Simulation summary

PBE gives a tellurium substitutional (TeAs) in a sheet of arsenic (on 1 of 32 sublattice sites) (remark: doubtful) an electron work function of 4.06 eV.

PBEsol predicts that InAl5As6 [P1] has a calculated largest gap near EF of 1.335 eV and a calculated energy gap between occupied and unoccupied states of 1.335 eV.

PET-MAD-S 1.6 (machine-learned potential) gives the (11-20) face of silver aluminum telluride [P3m1] (d_slab = 8.8 Å) a γ_surf of 0.10 J/m2.

PBEsol gives InAlGaN3 [Cc] an average volume per atom of 12.2 Å³ per atom.